- Ti5Nb4Ir in P4/mmm: hybrid DFT (HSE06) (remark: doubtful: it relaxed to a cell whose proportions differ from the given one's by over 8%) volume per atom 17 Å³/atom
- BaAl2Ti2O8 in P-3: DFT (PBEsol) volume per atom 16 Å³/atom